Computed values

tetragonal MoPtPdNi (P4mm, No. 99), (110) surface, 7.7 Å film by HSE => theoretical energy gap 0.00 eV
hexagonal PdAu3Cu2In3 (P-62m, No. 189) by N12 => electronic DOS in a window of about ±0.4 eV centered on the Fermi energy 0.346 states/eV per atom
hexagonal LaAuSi (P-6m2, No. 187) by MS1 => electronic DOS in a window of about ±0.2 eV centered on the Fermi energy 0.655 states/eV per atom, mean Fermi speed 3.022 10⁵ m/s
IrRh2, (001)-cut slab, about 11 Å thick, with Cu for the outermost Ir by r²SCAN => electronic DOS in a window of about ±0.2 eV centered on the Fermi energy 1.294 states/eV per atom
cubic YAl4Sn (F-43m, No. 216), point defect Y_Sn (q = 0), 48-atom cell, from the pure elements by HSE (remark: doubtful: it includes the strain energy of another functional's geometry) => ΔEf -2.55 eV
tetragonal Y3ScAg2 (P4/mmm, No. 123), (101) surface, 17.0 Å film by HSE (remark: doubtful: it includes the strain energy of another functional's geometry) => surface energy γ 1.09 J/m2
Fe6Pd3PtNi4 (P1) by MACE-MPA-0 (machine-learned potential) => S-wave velocity of the polycrystalline material 2.537 km s⁻¹, θD^el 360.9 K
B19 VPt (Pmma), (001) surface, 4.7 Å film by GGA-PBEsol => electronic DOS in a window of about ±0.2 eV centered on the Fermi energy 1.278 states/eV per atom
monoclinic NbVB2 (Pm, No. 6) by revTPSS => theoretical energy gap 0.00 eV
orthorhombic Ga2Al2PAs3 (Amm2, No. 38), point defect Sn_Al (next to 2 As and 2 P), 1 in 8 by HSE => theoretical widest DOS gap near the Fermi level EF 1.626 eV, theoretical HOMO-LUMO energy gap ΔEHL 0.000 eV
tetragonal Mg2NbRh4In (P4/mmm, No. 123), point defect Al_In, 1 in 4 by r2SCAN+SOC => electronic DOS in a window of about ±0.4 eV centered on the Fermi energy 0.303 states/eV per atom
trigonal CV2 (P-3m1, No. 164), point defect Br_C, 1 in 9 by r²SCAN => electronic DOS in a window of about ±0.4 eV centered on the Fermi energy 0.646 states/eV per atom
rhombohedral Bi2Sb2S3 (R-3m, No. 166), point defect Bi_Sb (q = 0), 28-atom cell, from the pure elements by PET-OMat-S+D3(BJ) (machine-learned potential) => ΔEf 0.02 eV
orthorhombic AgSn2Bi (Cmcm, No. 63), (001) surface, 12.8 Å film by r²SCAN (remark: doubtful) => WF 4.17 eV
tetragonal Ta3Ru2Al (P4/mmm, No. 123) by HSE => theoretical energy gap 0.00 eV
NbPt, (100)-cut slab, about 9 Å thick, with Ta for the outermost Nb by HSE => theoretical energy gap 0.00 eV